DFT results

TiGe2/AlP(001) by r²SCAN -> interfacial energy σ 1.13 J/m²
Ta on InGaP2(110) by r²SCAN -> interfacial energy σ -0.522 J/m²
Tb/InAlAs2(001) by r²SCAN -> interfacial energy σ -3.34 J/m²
TaC/BAs(001) by r²SCAN -> interfacial energy σ 2.00 J/m²
Cu/Si(110) by r²SCAN -> interfacial energy σ 0.858 J/m²
Lu5Si3/Si(100) by r²SCAN -> interfacial energy σ 0.909 J/m²
PtGa2/BeTe(110) by r²SCAN -> interfacial energy σ 1.00 J/m²
HfGe2/Ge(111) by r²SCAN -> interfacial energy σ 1.02 J/m²
Zr/Si(111) by r²SCAN -> interfacial energy σ -1.34 J/m²
Pt2Si/Ge(100) by r²SCAN -> interfacial energy σ 0.573 J/m²
Hf3Ge2/Si(111) by r²SCAN -> interfacial energy σ 0.405 J/m²
Pd2Si/CdS(000-1) by r²SCAN -> interfacial energy σ 1.02 J/m²
NiSi/GaAs(100) by r²SCAN -> interfacial energy σ 1.46 J/m²
TaC on InP(001) by r²SCAN -> interfacial energy σ 1.09 J/m²
IrSi on Si(110) by r²SCAN -> interfacial energy σ 1.16 J/m²
Zn/Ge(111) by r²SCAN -> interfacial energy σ 0.584 J/m²
Ca5Si3/Si(111) by r²SCAN -> interfacial energy σ 0.456 J/m²
Ru2Si/Cd2SeTe(110) by r²SCAN -> interfacial energy σ 1.33 J/m²
W/InGaP2(110) by r²SCAN -> interfacial energy σ 1.56 J/m²
ZrGe2 on InAlP2(110) by r²SCAN -> interfacial energy σ 0.537 J/m²
K/InP(110) by r²SCAN -> interfacial energy σ -0.0878 J/m²
NiSi2/InAlAs2(001) by r²SCAN -> interfacial energy σ 1.23 J/m²
Ba/GaSb(110) by r²SCAN -> interfacial energy σ -2.33 J/m²
EuSi2/SiGe(110) by r²SCAN -> interfacial energy σ 1.06 J/m²